{"formula": "GaAl5P6", "sg": "Cm", "case": "Sn substitutional on P (SnP) (site 2 of 6), 1 of 18 replaced", "xc": "HSE", "remark": "doubtful", "net spin magnetisation per cell [μ_B]": 1, "largest local spin magnetic moment μ_spin [μ_B]": 0.342}
{"formula": "MgCd2Zn2S5", "sg": "R3m", "case": "P substituting for S (site 2 of 5), 1 in 20", "xc": "r2SCAN+D3(BJ)", "net spin magnetisation per cell [μ_B]": 0.932, "largest local spin magnetic moment μ_spin [μ_B]": 0.301}
{"formula": "NbVO5", "sg": "P1", "case": "Hf substitutional on Nb (Hf_Nb), 1 of 4 replaced", "xc": "GGA-PBE", "remark": "doubtful", "net spin magnetisation per cell [μ_B]": 0.361, "largest local spin magnetic moment μ_spin [μ_B]": 0.076}
{"formula": "wurtzite magnesium monoxide", "sg": "P63mc", "case": "N substitutional on O (NO), 2.78% N-doped", "xc": "r²SCAN", "net spin magnetisation per cell [μ_B]": 1, "largest local spin magnetic moment μ_spin [μ_B]": 0.614}
{"formula": "zinc blende boron nitride", "case": "neutral N vacancy (VN), 32-atom supercell", "xc": "GGA-PBE", "net spin magnetisation per cell [μ_B]": 1, "largest local spin magnetic moment μ_spin [μ_B]": 0.064}
{"formula": "kalsilite (KAlSiO4)", "sg": "P63", "case": "In substitutional on Si (InSi), 1 of 6 replaced", "xc": "r²SCAN", "net spin magnetisation per cell [μ_B]": 1.001, "largest local spin magnetic moment μ_spin [μ_B]": 0.119}
{"formula": "spinel zinc gallium oxide", "case": "neutral Zn-on-Ga antisite defect (ZnGa), 28-atom supercell", "xc": "LDA", "net spin magnetisation per cell [μ_B]": 0.910, "largest local spin magnetic moment μ_spin [μ_B]": 0.112}
{"formula": "Al5BN6", "sg": "R3", "case": "Ge substitutional on B (GeB), 1 of 4 replaced", "xc": "GGA-PBEsol", "net spin magnetisation per cell [μ_B]": 0.997, "largest local spin magnetic moment μ_spin [μ_B]": 0.153}
{"formula": "CrAlO2Cl2", "sg": "Pmm2", "case": "N substitutional on O (NO) (site 2 of 2), 25% N-doped", "xc": "PBE+D3(BJ)", "net spin magnetisation per cell [μ_B]": 5, "largest local spin magnetic moment μ_spin [μ_B]": 2.396}
{"formula": "manganese monoselenide (MnSe)", "sg": "R-3m", "case": "Sb substitutional on Mn (SbMn), 1 of 14 replaced", "xc": "r²SCAN", "net spin magnetisation per cell [μ_B]": 4, "largest local spin magnetic moment μ_spin [μ_B]": 4.357}
{"formula": "Mg2SnSiN4", "sg": "I-4", "case": "neutral Si vacancy, 40-atom cell", "xc": "GGA-PBE", "net spin magnetisation per cell [μ_B]": 4, "largest local spin magnetic moment μ_spin [μ_B]": 0.606}
{"formula": "Mn6TeSe5", "sg": "R32", "case": "neutral Se vacancy (VSe) (site 2 of 2), 24-atom supercell", "xc": "AM05", "remark": "doubtful", "net spin magnetisation per cell [μ_B]": 0.126, "largest local spin magnetic moment μ_spin [μ_B]": 4.133}
{"formula": "rock salt muriate of potash", "sg": "Fm-3m", "case": "neutral K vacancy (VK), 32-atom supercell", "xc": "GGA-PBE", "remark": "doubtful", "net spin magnetisation per cell [μ_B]": 0.997}
{"formula": "ordered Al1.5Ga0.5O3", "sg": "Cm", "case": "N substitutional on O (NO) (site 3 of 6), 1 of 24 replaced", "xc": "r²SCAN", "net spin magnetisation per cell [μ_B]": 1, "largest local spin magnetic moment μ_spin [μ_B]": 0.526}
{"formula": "ordered Ge1.5Si1.5N4", "sg": "R3", "case": "neutral N vacancy (VN) (next to 3 Si), 28-atom supercell", "xc": "GGA-PBEsol", "net spin magnetisation per cell [μ_B]": 1, "largest local spin magnetic moment μ_spin [μ_B]": 0.097}
{"formula": "In2AlN3", "sg": "P3m1", "case": "Pb substituting for Al (site 2 of 2), 1 in 6", "xc": "GGA-PBE", "remark": "doubtful: the moment doesn't fit the electron count, so bands are partly filled on this k-mesh", "net spin magnetisation per cell [μ_B]": 0.875, "largest local spin magnetic moment μ_spin [μ_B]": 0.199}
{"formula": "SrMg2N2", "sg": "P-3m1", "case": "neutral native Sr interstitial (Sr_i), 30-atom supercell", "xc": "GGA-PBEsol", "remark": "doubtful: the moment doesn't fit the electron count, so bands are partly filled on this k-mesh", "net spin magnetisation per cell [μ_B]": 0.936, "largest local spin magnetic moment μ_spin [μ_B]": 0.026}
{"formula": "BaSrRu2O6", "sg": "Amm2", "case": "N substituting for O (site 2 of 4), 1 in 18", "xc": "GGA-PBE", "remark": "doubtful", "net spin magnetisation per cell [μ_B]": 2.608}
{"formula": "Bi2InSbTe6", "case": "neutral Bi vacancy (VBi) (site 1 of 2) in a sheet, 20-atom supercell", "xc": "PBEsol+D3(BJ)", "remark": "doubtful", "net spin magnetisation per cell [μ_B]": 0.001, "largest local spin magnetic moment μ_spin [μ_B]": 0.000}
{"formula": "In2GaAlO6", "sg": "P-6m2", "case": "Pb substituting for In, 1 in 8", "xc": "r²SCAN", "remark": "doubtful", "net spin magnetisation per cell [μ_B]": 0.124, "largest local spin magnetic moment μ_spin [μ_B]": 0.022}
{"formula": "β-trilithium antimonide", "case": "neutral Li vacancy (VLi) (next to 8 Li), 32-atom supercell", "xc": "PBE0", "remark": "doubtful", "net spin magnetisation per cell [μ_B]": 0.247, "largest local spin magnetic moment μ_spin [μ_B]": 0.017}
{"formula": "Na3VO4", "sg": "I-42m", "case": "Zr substituting for V, 1 in 4", "xc": "r2SCAN+D3(BJ)-ATM", "net spin magnetisation per cell [μ_B]": 1, "largest local spin magnetic moment μ_spin [μ_B]": 0.195}
{"formula": "Y2InN3", "sg": "I4/mmm", "case": "Cd substitutional on In (CdIn), 1 of 5 replaced", "xc": "GGA-PBEsol", "remark": "doubtful: the moment doesn't fit the electron count, so bands are partly filled on this k-mesh", "net spin magnetisation per cell [μ_B]": 0.555, "largest local spin magnetic moment μ_spin [μ_B]": 0.045}
{"formula": "KTaO3", "sg": "Pm-3m", "case": "Pb substituting for K, 25% Pb", "xc": "rSCAN", "remark": "doubtful: the moment doesn't fit the electron count, so bands are partly filled on this k-mesh", "net spin magnetisation per cell [μ_B]": 0.594, "largest local spin magnetic moment μ_spin [μ_B]": 0.129}
{"formula": "ordered ZnS0.8Te0.2", "sg": "I-4m2", "case": "I substitutional on S (IS) (site 1 of 2), 25% I-doped", "xc": "BLYP", "remark": "doubtful", "net spin magnetisation per cell [μ_B]": 0.017, "largest local spin magnetic moment μ_spin [μ_B]": 0.003}
{"formula": "SnSi5C6", "sg": "P3m1", "case": "Sb substitutional on Si (SbSi) (site 2 of 5), 1 of 20 replaced", "xc": "r²SCAN", "remark": "doubtful", "net spin magnetisation per cell [μ_B]": 0.250, "largest local spin magnetic moment μ_spin [μ_B]": 0.010}
{"formula": "Y2Se2HI", "sg": "Pmm2", "case": "As substitutional on Se (AsSe) (10-fold site), 1 of 8 replaced", "xc": "GGA-PBEsol", "remark": "doubtful: the moment doesn't fit the electron count, so bands are partly filled on this k-mesh", "net spin magnetisation per cell [μ_B]": 0.586, "largest local spin magnetic moment μ_spin [μ_B]": 0.102}
{"formula": "Sr3VMnO8", "sg": "R3m", "case": "neutral Sr vacancy (Vac_Sr) (site 1 of 3), 26-atom supercell", "xc": "GGA-PBEsol", "remark": "doubtful: the moment doesn't fit the electron count, so bands are partly filled on this k-mesh", "net spin magnetisation per cell [μ_B]": 2.124, "largest local spin magnetic moment μ_spin [μ_B]": 0.965}
{"formula": "β-indium(II) selenide", "case": "neutral In vacancy (VIn), 32-atom supercell", "xc": "r2SCAN+D3(BJ)", "remark": "doubtful: the moment doesn't fit the electron count, so bands are partly filled on this k-mesh", "net spin magnetisation per cell [μ_B]": 0.555, "largest local spin magnetic moment μ_spin [μ_B]": 0.045}
{"formula": "WMoSSe3", "sg": "P3m1", "case": "neutral S-on-W antisite, 24-atom cell", "xc": "HSE03", "remark": "doubtful", "net spin magnetisation per cell [μ_B]": 0.500, "largest local spin magnetic moment μ_spin [μ_B]": 0.105}
{"formula": "MgCdZn2O4", "sg": "Pm", "case": "neutral Cd vacancy (VCd), 32-atom supercell", "xc": "LDA", "net spin magnetisation per cell [μ_B]": 1.949, "largest local spin magnetic moment μ_spin [μ_B]": 0.267}
{"formula": "BaSrZr2O6", "sg": "I-42m", "case": "Ta substituting for Zr, 1 in 8", "xc": "LDA", "remark": "doubtful", "net spin magnetisation per cell [μ_B]": 0.002, "largest local spin magnetic moment μ_spin [μ_B]": 0.000}